Calculations on the complex formed by Sr incorporated on the Hf sublattice and Nb incorporated on the Hf sublattice in baddeleyite-type HfO2 (charge -2, spin 1/2, about C1 symmetry, nucleus: Hf with 7 O at 2.04 to 2.25 Å, 3.55 Å from the atom with the most spin) with r2SCAN on HSE06 geometries yield a net spin on the atom (in its Voronoi cell) of 0.002 electrons.
With PBEsol on HSE06 geometries, we obtain for the complex formed by an O interstitial defect and a Si antisite on the C site in 4H-SiC (4H polytype, charge -1, spin 1/2, on the hexagonal site of C, about Cs symmetry, nucleus: Si with 4 C at 1.88 to 1.89 Å, 4.89 Å from the atom with the most spin) (remark: this charge is never the stable one) a net spin on the atom (in its Voronoi cell) of 0.019 electrons.